First-principles data

Within r²SCAN+rVV10, CoMnS2 (P-4m2) is found to have a cell volume per atom of 18.9 Å3/atom. ferroelectric perovskite CdO3Ti (Pna21) was studied in DFT-r2SCAN, where its electron band mass equals 1.60 m0.